Compound	Symmetry	Case	Functional	Remark	Result	experiment
LiSc	P4/mmm, no. 123	-	LDA	doubtful: the cell and its end members may not have kept one structure	energy of mixing from Sc and Li in the Fm-3m structure 234.6 meV/atom	-
ScTaO4	I-4m2	(100) surface, 7.8 Å film	PBE	-	electron affinity 3.71 eV	-
SnGe3Si2N8	Pm, no. 6	substitutional Bi on the Ge site (Bi_Ge) (site 1 of 3), sublattice concentration 1/6	PBE	-	lattice constant a 8.209 Å; lattice constant b 3.152 Å; lattice constant c 8.155 Å; mean distance from the doped site to its 4 nearest neighbours 2.167 Å; change in volume per atom 3.587 %	-
HgTe (mercuric telluride)	F-43m, no. 216	-	PBE	-	formation energy -0.16 eV per atom	formation enthalpy -7.6 kcal/mol (298 K)
WMo2	P-3m1, no. 164	substitutional Cr on the W site (Cr_W), sublattice concentration 1/9	r2SCAN	-	substitution energy 0.63 eV	-
CuInO2	P3m1	(11-20) surface, 3.5 Å film	PBE+D3(BJ)	-	electron affinity 4.03 eV	-
SbInSeTe2	-	neutral vacancy on the Te sublattice (V_Te) (next to 3 Sb) in a sheet, 35 atoms/cell	HSE06	-	calculated widest gap near the Fermi level 0.495 eV; calculated gap between filled and empty levels 0.495 eV	-
RbWN2F	P4/mmm, no. 123	-	PBEsol	-	formation energy -0.84 eV per atom	-
KNbSe2	P63/mmc	Br substituting for Se, under -2% of biaxial strain in the (0001) plane, 1 in 16	PBEsol	-	calculated widest gap near the Fermi level 0.482 eV; calculated gap between filled and empty levels 0.000 eV	-
Zn5S3Se2	R3m	-	PBEsol	-	formation energy -0.74 eV per atom	-
L12 ZrIr3	-	-	rev-vdW-DF2	doubtful: it includes the strain energy of another functional's geometry	formation energy -0.76 eV per atom	-
ordered MgS0.5Se0.5	R3m, no. 160	neutral vacancy on the Mg sublattice (V_Mg) (next to 1 S and 3 Se), 32 atoms/cell	revPBE	-	net spin moment of the cell 2 μB; largest spin moment on one atom 0.266 μB	-